La3In2Ga (P-3m1)
functional: DFT (r2SCAN)
bulk modulus: 53 GPa